First-principles data

Ga3InN2Sb2 (R3m, No. 160), (11-20) slab, 5.7 Å film by HSE06 -> ionization potential 4.89 eV
KTlO2 (R-3m), (11-20) surface, 6.9 Å film by r2SCAN -> ionization potential 4.88 eV
MgPSe3 (R-3), sheet, 1 layer by HSEsol -> ionization potential 6.61 eV
SnMgCs2Te4 (I-42m, No. 121), (100) slab, 4.5 Å film by PBEsol -> ionization potential 5.20 eV
KCs2I3 (P-3m1, No. 164), (11-20) slab, 10.5 Å film by HSE12 -> ionization potential 6.11 eV
CuAsO2 (P-1, No. 2), 2D sheet, 3 layers by PBEsol+D3(BJ) -> ionization potential 4.62 eV
Rb2HOBr (P2_1/m, No. 11), (010) slab, 8.8 Å film by mTASK -> ionization potential 4.71 eV
AgTlI2 (I4/mcm), (100) surface, 8.2 Å film by PBEsol -> ionization potential 5.85 eV
ZrI2 (zirconium diiodide), 2D sheet by LDA -> ionization potential 4.37 eV
ZrTl2Br6, film, in (001) orientation,, about 12 Å thick (on the ordered crystal's own axes), with I for the outermost Br by LDA -> ionization potential 6.27 eV
Sr6S5Se (C2/m, No. 12), (010) slab, 6.4 Å film by r2SCAN -> ionization potential 3.82 eV
ScYRb2S4, film, in (11-20) orientation,, about 8 Å thick, with Na for the outermost Rb by PBEsol -> ionization potential 4.42 eV
Ba2TiSe4 (I4/mmm), (100) surface, 4.9 Å film by r2SCAN+SOC -> ionization potential 4.62 eV
K2HSBr (P21/m), (010) surface, 14.4 Å film by r2SCAN -> ionization potential 5.04 eV
Pt2SSe3, 2D sheet by MS2 -> ionization potential 6.00 eV
Mg3BN3 (magnesium boron nitride) (P6_3/m, No. 176), (0001) slab, 4.5 Å film by PBEsol+D3(BJ) -> ionization potential 4.80 eV